compound, symmetry, case, theory, result, measured
Hg₂SeTe, "R3m, #160", -, PET-MAD-S 1.6 (machine-learned potential), average volume per atom 32.7 A^3/atom, -
titanium trialuminide (TiAl₃), "C2/m, #12", -, PW91, D(E) averaged from about 0.4 eV below to about 0.4 eV above E_F 0.583 states/eV per atom, -
chalcopyrite zinc tin diphosphide(110) slab, -, 6.0-Å-thick slab, vdW-DF-cx, calculated VBM–CBM gap 0.18 eV, "bulk ZnSnP2 (I-42d): band gap = 1.66 eV (298 K, direct)"
Ga₅P₂As₃(100) slab, "Imm2, #44", 5.9-Å-thick slab, HSE06@PBE, conduction band minimum below the vacuum level 4.70 eV, -